Within r2SCAN meta-GGA, amorphous Si38Te32Se30 (remark: a learned potential made the glass) is found to have a dielectric constant κ (static) of 7.60.